Computed values

C10H10ClCrNO3 (P-1, #2)
functional: r²SCAN+rVV10 shifted to the HSE06 gap
index of refraction at 41° to the b-axis for a wavelength of 589 nm: 1.69
principal refractive index at 589 nm (38° from a): 2.01
n at 589 nm along the indicatrix axis 13° from the crystallographic c axis: 2.22